DFT (LDA) gives monoclinic NbB3 (C2/c, no. 15) a DOS within ~0.4 eV of EF of 0.247 states/eV per atom.